First-principles data

| Crystal | Symmetry | Case | Method | Result |
|---|---|---|---|---|
| Ag1 Cd1 Cu1 Si1 Te4 | I-4, tetragonal | - | DFT-HSE06 | computed direct gap Eg^dir 1.12 eV; computed band gap with SOC 0.90 eV |
| filled skutterudite BaRu4Sb12 | - | - | a learned potential, on slabs that it relaxed and DFT didn't | Wulff-averaged surface energy from slabs optimized by a machine learning interatomic potential without DFT relaxation 1.19 J m⁻²; Wulff area fraction of the main facet family from slabs relaxed with a machine-learning potential but not with DFT 34 %; equilibrium morphology flatness from MLFF-optimised slabs without DFT re-optimisation 1; Wulff shape elongation (MLIP-relaxed slabs, no DFT relaxation) 1; ECS sphericity from MLFF-relaxed slabs without DFT relaxation 0.95 |
| C6 Ta5 V1 | C2/m, monoclinic | - | r²SCAN+rVV10 | formation energy from the elements -0.69 eV atom⁻¹ |
| Al6 Co1 Ga2 | P-62m, hexagonal | (10-11) facet, spin-unpolarized | DFT-r2SCAN | E_surf 1.08 J m⁻² |
| C2 Ta1 Ti1 | P4/mmm, tetragonal | (001) facet | DFT-r2SCAN | E_surf 1.74 J m⁻² |
| gold(III) phosphate | C2/c, monoclinic | - | DFT-r2SCAN | ρ_calc 5.71 g/cm3; energy relative to the most stable decomposition products -119 meV/atom; E_coh per atom 4.43 eV atom⁻¹ |
| orthopyroxene magnesium metagermanate | - | (011) facet | DFT-r2SCAN | E_surf 1.24 J m⁻² |
| Cu1 Na3 O2 | Ibam, orthorhombic | - | DFT-r2SCAN | B0 57 GPa |